DFT results

tetragonal Hf5In [P4/mmm] by r²SCAN -> E_form -0.10 eV/atom
Lu3InN2 [P63/mmc] by r²SCAN+rVV10 -> E_form -1.58 eV/atom
tetragonal Cu4Au3Al [P4/mmm] by r²SCAN -> E_form -0.12 eV/atom
tetragonal CaMgO2 [P-4m2] by HSE06 -> E_form -2.66 eV/atom
monoclinic V2P3O10 [P21/m] by r²SCAN+U -> E_form -2.49 eV/atom
HfGe [Pnma] by r²SCAN -> E_form -0.69 eV/atom
MgHgSn2As4 [I-4] by r²SCAN -> E_form -0.23 eV/atom
monoclinic Sc6C2O3 [C2/m] by r²SCAN -> E_form -2.17 eV/atom